{"compound": "RbKMoCl4Br2", "space_group": "C2", "method": "HISS", "largest single-site spin moment (m_max) [μB]": 1.569}